{"formula": "Pd", "sg": "R3̄m, No. 166", "case": "(0001) surface, 4.5 Å film", "xc": "HSEsol", "density of states within about 0.2 eV of the Fermi level [states/eV per atom]": 1.351}
{"formula": "ScNiAlN", "sg": "P4/nmm, No. 129", "case": "(100) surface, 9.9 Å film", "xc": "HSE06", "work function [eV]": 3.6}
{"formula": "Al₂Cu", "sg": "P2₁/m, No. 11", "case": "(010) surface, 5.6 Å film", "xc": "HSE06", "work function [eV]": 4.3}
{"formula": "In₄Al₃As₄Sb₃", "sg": "Imm2, No. 44", "case": "neutral missing arsenic atom (site 4 of 4), 28-atom cell, from the pure elements", "xc": "r2SCAN", "formation energy [eV]": 3.0}
{"formula": "Ni₃Si", "sg": "Pm3̄m, No. 221", "case": "palladium on the nickel site, 1 in 24", "xc": "r2SCAN", "substitution energy [eV]": 0.5}
{"formula": "BiI₂Br", "sg": "P1, No. 1", "xc": "r2SCAN", "electron effective mass [electron masses]": 0.66}
{"formula": "TlCu2TaS4", "sg": "Pm", "case": "Nb substituting for Ta, 1 in 4", "xc": "HSE06", "computed widest gap near the Fermi level [eV]": 2.772, "computed gap between filled and empty levels [eV]": 2.772}
{"formula": "Ti₃TaRu₂", "sg": "P4/mmm, No. 123", "case": "(110) surface, 4.3 Å film", "xc": "r²SCAN+SOC", "computed band gap [eV]": 0.0}
{"formula": "AlBN₂", "sg": "R3m, No. 160", "xc": "HSE06", "lattice constant a [Å]": 2.841, "lattice constant c [Å]": 13.95, "density [g/cm³]": 3.361, "mean distance to the nearest neighbour [Å]": 1.638, "shortest distance between two atoms [Å]": 1.517}
{"formula": "YAgSeTe", "sg": "Cmm2, No. 35", "case": "neutral missing selenium atom, 32-atom cell", "xc": "HSE06", "computed widest gap near the Fermi level [eV]": 1.526, "computed gap between filled and empty levels [eV]": 1.526}
{"formula": "Ca₂PdIn", "sg": "P4/mmm, No. 123", "case": "(110) surface, 7.4 Å film", "xc": "r2SCAN", "surface energy [J/m²]": 0.8}
{"formula": "CaNiCu4", "sg": "P-6m2", "case": "neutral Ca interstitial, 36-atom cell, from the pure elements", "xc": "r2SCAN", "formation energy [eV]": 2.9}
{"formula": "ordered GeS₀.₅Se₁.₅", "sg": "Cm, No. 8", "case": "arsenic on the selenium site (site 3 of 3), 8.33% As", "xc": "rVV10", "computed widest gap near the Fermi level [eV]": 0.294, "computed gap between filled and empty levels [eV]": 0.294}
{"formula": "MgZn₅S₃Se₃", "sg": "Cm, No. 8", "case": "neutral missing selenium atom (site 1 of 3), 36-atom cell", "xc": "HSE06", "mean outward shift of the defect site's first shell of neighbours [Å]": -0.231, "largest shift of a host atom [Å]": 0.615}
{"formula": "LuTlPo₂", "sg": "R3̄m, No. 166", "xc": "r2SCAN", "electron effective mass [electron masses]": 0.40}
{"formula": "Mg₃Y₃PtPd₂", "sg": "P31m, No. 157", "case": "neutral missing yttrium atom, 54-atom cell", "xc": "HSE06", "density of states within about 0.4 eV of the Fermi level [states/eV per atom]": 0.557}
{"formula": "Au₂Ag", "sg": "I4/mmm, No. 139", "case": "(001) surface, 6.1 Å film", "xc": "r2SCAN", "density of states within about 0.2 eV of the Fermi level [states/eV per atom]": 0.316}
{"formula": "ZrNi₂Si₂", "sg": "I4/mmm, No. 139", "xc": "optPBE-vdW", "density of states within about 0.4 eV of the Fermi level [states/eV per atom]": 0.622}
{"formula": "AlAsSe₃", "sg": "C2/m, No. 12", "case": "neutral missing aluminum atom, 30-atom cell, from the pure elements", "xc": "LDA", "remark": "doubtful: it includes the strain energy of another functional's geometry", "formation energy [eV]": 3.2}
{"formula": "Rb₂AuCuTe₂", "case": "(100) slab, about 8 Å thick (on the ordered crystal's own axes), with K for the outermost Rb", "xc": "PBEsol", "mean distance to the nearest neighbour [Å]": 2.844, "height between the outermost atoms [Å]": 4.313, "distance from a replaced site to the nearest atom of the rest of the film [Å]": 3.545}
{"formula": "NaH₂I", "sg": "P2₁/m, No. 11", "case": "calcium on the sodium site, 25% Ca", "xc": "optB88-vdW", "remark": "doubtful: the moment doesn't fit the electron count, so bands are partly filled on this k-mesh", "net spin moment of the cell [μB]": 0.875, "largest spin moment on one atom [μB]": 0.236}
{"formula": "Hf2ZrFe9", "sg": "R-3m", "xc": "r2SCAN", "density of states within about 0.4 eV of the Fermi level [states/eV per atom]": 0.502, "spin polarisation near the Fermi level [%]": -14.09, "largest spin moment on one atom [μB]": 2.424}
{"formula": "Y₂Pt₃AgGe₄", "sg": "P4̄m2, No. 115", "case": "neutral missing platinum atom (4-fold site), 30-atom cell", "xc": "r2SCAN", "mean outward shift of the defect site's first shell of neighbours [Å]": 0.050, "largest shift of a host atom [Å]": 0.128}
{"formula": "HfAgZn", "case": "(112̄0) slab, about 9 Å thick, with In for the outermost Ag", "xc": "BEEF-vdW", "work function [eV]": 4.5}